ZnO(0001) (wurtzite, hydroxylated, 5.6 bridging OH/nm²), surface Zn atom (bonded to H and 3 O; 1.1 Å below the adsorbate-free surface's top heavy atom) beside reacted SiH3(NiPr2) (split into C6H16NSi (on O) and H (on Zn)), coverage 0.92 per nm² / PBEsol ΔSCF on r²SCAN+rVV10 geometries (remark: its lab check passed, but had no case like this; the slab has an unscreened polarization field; the slab's own field lowers the top's lines by roughly 0.2 eV against the substrate's; other products may be lower) / binding energy offset of the zinc 2p3/2 photoemission peak from the substrate's own peak: 0.00 eV